First-principles data

Ti2ZrBa3O9 (Amm2), -0.5% biaxial strain in the (001) plane | HSE06 | calculated Eg (direct): 3.690 eV
Ba5SnS6 (C2/m), -1.5% biaxial strain in the (100) plane | HSE06 | calculated Eg (direct): 2.772 eV | strain energy per atom: 3.433 meV per atom | mean in-plane stress σ∥ (positive = tensile): -1.123 GPa